Computed values

Q: What does LDA give for ReTe2 (P6_3/mmc)?
A: The density of states within about 0.2 eV of the Fermi level is 0.924 states/eV per atom.

Q: What does BEEF-vdW give for SnGe8Si3 (P3m1)?
A: The volume is 24.2 Å³ per atom.

Q: What does rMS-RPBEl give for ordered GaAs0.5Sb0.5 (P4/nmm) (on the lattice of In2AsSb)?
A: The calculated band gap is 0.00 eV.
Experiment gives unstrained GaAs0.5Sb0.5 (alloy, F-43m) a band gap of 0.81 eV.

Q: What does r²SCAN give for chalcopyrite CdGeAs2 (I-42d) (+1.5% uniaxial strain along [110])?
A: The mean transverse strain is -0.450 %.

Q: What does LAK give for WP2 (C2/m)?
A: The density of states within about 0.2 eV of the Fermi level is 0.263 states/eV per atom.

Q: What does r2SCAN+D3(BJ) give for YHfNO2 (I2_12_12_1)?
A: The formation energy is -3.13 eV per atom.

Q: What does HSE06 give for SnCdS2 (R-3m)?
A: The calculated smallest direct gap is 1.208 eV.

Q: What does SCAN+rVV10 give for Pt5Pd (Cmmm)?
A: The calculated band gap is 0.00 eV.

Q: What does r²SCAN give for ordered In0.5Al0.5Sb (P-4m2) (-0.8% biaxial strain in the (001) plane)?
A: The energy relative to the unstrained cell is 0.988 meV/atom and the mean in-plane stress, positive in tension is -0.617 GPa.

Task: estimate the PET-OMat-S (machine-learned potential) result for BaAuGa3 (I4mm).
Answer: bulk modulus 50 GPa

Q: What does PBEsol give for ScZrNi2 (P4/mmm) (on the lattice of ScZrRu2)?
A: The resistivity times mean free path, ρλ (in the basal plane) is 7.798 10⁻¹⁶ Ω m² and the resistivity times mean free path, ρλ (along c) is 7.829 10⁻¹⁶ Ω m².

Task: estimate the PBEsol result for RaSrBiAsO6 (R3).
Answer: volume 14.3 Å³ per atom